RPBE ΔSCF on r2SCAN+rVV10 geometries predicts that a surface W atom (bonded to 10 W, and to Ga of the adsorbate; level with the adsorbate-free surface's top heavy atom; one of 3 alike) beside the adsorbed product of the step GaMe3 → GaMe2* + Me* on clean W(110) surface (surface concentration Γ = 0.88 nm⁻²) (remark: its lab check passed, but had no case like this; the product may have lower forms) has a W 4f7/2 core-level binding energy (CLBE, Fermi-level reference, aligned to one measured peak) of 31.15 eV and a XPS chemical shift of W 4f7/2 from the substrate component of -0.24 eV.